{"formula": "Fe5Co2PtNi2", "sg": "#99", "xc": "vdW-DF2", "remark": "doubtful: it includes the strain energy of another functional's geometry", "formation energy [eV/atom]": 0.04}
{"formula": "W2Mo", "sg": "#164", "case": "neutral Mo vacancy, supercell size: 27 atoms, chemical potential limit: Mo-rich", "xc": "PET-OMAD-S (machine-learned potential)", "formation energy [eV]": 3.33}
{"formula": "CoMoGe2 (1 0 0) surface", "sg": "#4", "case": "film thickness 9.6 Å", "xc": "DFT-PBEsol", "work function [eV]": 4.61}
{"formula": "GaAlAsSb (11-20) surface", "sg": "#156", "case": "film thickness 8.4 Å", "xc": "DFT-PBEsol", "ionization potential [eV]": 5.11}
{"formula": "α-CaF2 (1 1 1) surface", "case": "film thickness 15.9 Å", "experiment": "bulk CaF2 (Fm-3m): band gap 12.2 eV", "xc": "HSE06@PBE", "computed band gap [eV]": 8.69}
{"formula": "Ca3Ag3As2P", "sg": "#174", "xc": "DFT-PBEsol", "transverse speed of sound in a polycrystal [km/s]": 2.773, "elastic Debye temperature [K]": 337.0}
{"formula": "Sr2In2GaPb", "sg": "P3m1", "case": "Au substituting for Ga, 1 in 4", "xc": "DFT-PBE", "density of states within about 0.4 eV of the Fermi level [states/eV per atom]": 0.363}
{"formula": "Ir5Sn7", "sg": "#107", "xc": "DFT-PBE", "lattice constant a [Å]": 8.665, "lattice constant c [Å]": 6.556}
{"formula": "Ni2ZnCu (1 1 0) surface", "sg": "#225", "case": "film thickness 6.0 Å", "xc": "DFT-PBE", "remark": "doubtful", "density of states within about 0.2 eV of the Fermi level [states/eV per atom]": 0.613}
{"formula": "Ag2TaSbO6", "sg": "#148", "xc": "DFT-PBE", "volume [Å³/atom]": 12.3}
{"formula": "Zn3F2Br4", "sg": "#139", "xc": "DFT-r2SCAN", "remark": "doubtful: it includes the strain energy of another functional's geometry", "formation energy [eV/atom]": -1.44}
{"formula": "KLiBiNbO6", "sg": "#146", "xc": "DFT-PBE", "formation energy [eV/atom]": -1.80}
{"formula": "HfTiGe2Si2 (1 1 0) surface", "sg": "#22", "case": "film thickness 8.7 Å", "xc": "PET-OMat-S (machine-learned potential)", "surface energy [J/m2]": 1.72}
{"formula": "CdZnSe2", "sg": "P3m1", "case": "(11-20) surface, 6.2 Å film", "xc": "HSE06@PBE", "electron affinity [eV]": 3.62}
{"formula": "Ga2Al2PAs3", "sg": "#115", "case": "N on the P site, 1 out of 4", "xc": "DFT-r2SCAN", "lattice constant a [Å]": 3.936, "lattice constant c [Å]": 11.00, "mean distance from the doped site to its 4 nearest neighbours [Å]": 2.017, "change in volume per atom [%]": -4.054}
{"formula": "4H-GaSe", "case": "isolated sheet, layer count 3", "xc": "PBEsol+D3(BJ)", "electron effective mass [m_e]": 0.13}